DFT results

GGA-PBEsol gives tetragonal HfO₄V [I4̄m2, No. 119] (remark: doubtful) a density of states within about 0.4 eV of the Fermi energy of 0.440 states/eV per atom and a DOS spin polarization near E_F of 91.96 %.
revTPSS predicts that a Ta_Nb center in trigonal Mo₂Nb [P3̄m1, No. 164] (16.7% Ta) has a density of states within about 0.4 eV of the Fermi energy of 0.560 states/eV per atom.
GGA-PBEsol gives Zn substituting for Ni in CoNiAl2 [C2/m] (under +0.5% of biaxial strain in the (001) plane, 1 in 8) a density of states within about 0.4 eV of the Fermi energy of 0.545 states/eV per atom, a DOS spin polarization near E_F of -0.21 % and a largest atomic spin magnetic moment of 0.147 Bohr magnetons.
GGA-PBE gives a Zn_Si center (next to 2 Si, 2 Ti and 3 Zr) in monoclinic PtSi₄TiZr₂ [Pm, No. 6] (6.25% Zn) a density of states within about 0.4 eV of the Fermi energy of 0.515 states/eV per atom.
GGA-PBEsol gives a neutral Liᵢ center in trigonal AlN₄Ti₃ [P3m1, No. 156] (32-atom cell) a density of states within about 0.4 eV of the Fermi energy of 0.503 states/eV per atom.
AM05 predicts that a Ge_Si center in tetragonal CoNiSi₄ [P4/mmm, No. 123] (25% Ge) has a density of states within about 0.4 eV of the Fermi energy of 0.208 states/eV per atom.
GGA-PBEsol predicts that a Ge_Al center in tetragonal Al₂Ni [I4/mmm, No. 139] (1 in 18) has a density of states within about 0.4 eV of the Fermi energy of 0.292 states/eV per atom.
DFT-LDA predicts that the (112̄0) surface of NiAs-type CrTe [P6₃/mmc, No. 194] (8.1 Å film) has a density of states within about 0.4 eV of the Fermi energy of 0.787 states/eV per atom, a DOS spin polarization near E_F of 24.96 % and a largest atomic spin magnetic moment of 3.328 Bohr magnetons.
r²SCAN predicts that orthorhombic GeMoSi [Pmn2₁, No. 31] has a density of states within about 0.4 eV of the Fermi energy of 0.109 states/eV per atom.
GGA-PBE gives a neutral Nᵢ center in Cu (27-atom cell) a density of states within about 0.4 eV of the Fermi energy of 0.317 states/eV per atom.
GGA-PBEsol predicts that an Al_Sn center in CHf₂Sn MAX phase (1 in 8) has a density of states within about 0.4 eV of the Fermi energy of 0.341 states/eV per atom.
PW91 predicts that a C_N center (next to 6 In) in cubic In₃N₄Y [Pm3̄m, No. 221] (12.5% C) has a density of states within about 0.4 eV of the Fermi energy of 0.275 states/eV per atom.
rev-vdW-DF2 gives Zn substituting for In in InLiO [P4/mmm] (under -1.5% of biaxial strain in the (001) plane (on the ordered crystal's own axes), 1 in 8) a density of states within about 0.4 eV of the Fermi energy of 0.173 states/eV per atom.
GGA-PBEsol predicts that Ir substituting for Ru in RuO2 [P42/mnm] (1 in 8) has a density of states within about 0.4 eV of the Fermi energy of 0.597 states/eV per atom.
r²SCAN predicts that tetragonal BaFe2As2 [I4/mmm] has a density of states within about 0.4 eV of the Fermi energy of 0.740 states/eV per atom.
GGA-PBE gives trigonal Pd₂Si [P31m, No. 157] a density of states within about 0.4 eV of the Fermi energy of 0.198 states/eV per atom.
vdW-DF-cx gives Re substituting for Mo (site 1 of 3) in Mo3VS8 [Pmm2] (1 in 6) a density of states within about 0.4 eV of the Fermi energy of 0.283 states/eV per atom.
GGA-PBE gives a neutral Sc_Ta center in hexagonal CInScTa [P6₃mc, No. 186] (under +0.8% of biaxial strain in the (0001) plane, 32-atom cell) a density of states within about 0.4 eV of the Fermi energy of 0.357 states/eV per atom.
MS2 gives trigonal Al₂Ru₃Ti [P3̄m1, No. 164] a density of states within about 0.4 eV of the Fermi energy of 0.571 states/eV per atom.
GGA-PBEsol gives monoclinic CGeSi₂ [Cm, No. 8] a density of states within about 0.4 eV of the Fermi energy of 0.139 states/eV per atom.
GGA-PBEsol predicts that B2 AlIr (remark: doubtful) has a density of states within about 0.4 eV of the Fermi energy of 0.257 states/eV per atom.
GGA-PBE gives Sb substituting for P (3-fold site) in MoNiP [P-62m] (1 in 9) a density of states within about 0.4 eV of the Fermi energy of 0.716 states/eV per atom.
GGA-PBEsol predicts that a neutral V_Ni center (site 4 of 4) in monoclinic CoNi₄Si₄Ti₃ [Pm, No. 6] (24-atom cell) has a density of states within about 0.4 eV of the Fermi energy of 0.776 states/eV per atom.
DFT-LDA predicts that monoclinic Co₃Cu [C2/m, No. 12] has a density of states within about 0.4 eV of the Fermi energy of 1.099 states/eV per atom, a DOS spin polarization near E_F of -47.77 % and a largest atomic spin magnetic moment of 1.585 Bohr magnetons.